First-principles data

Compound  Space group  Functional  Remark  Highest-frequency Γ mode without LO–TO splitting [cm-1]
Na2CuSiS2Se2  Fmm2  HSE06  without LO-TO splitting  534
ordered Ba3Mg0.5Zn0.5Se4  R32  MACE-MPA-0 (machine-learned potential)  without LO-TO splitting  343